DFT results

Formula	Space group	System	Method	Vacuum work function [eV]
LaCI	C2/m	2D sheet, 1 monolayer	PBE+D3(BJ)	4.58
ScAu₂In	-	(110)-oriented film, thickness of about 7 Å, with substitution of the outermost Au by Ag	DFT-PBEsol	4.28
ThCr2Si2-type BaCo₂As₂(101) surface	-	3.8 Å thin film	DFT-PBE	4.14
TiNiSi₂(100) surface	Pmmn	7.7 Å thin film	DFT (LDA)	4.82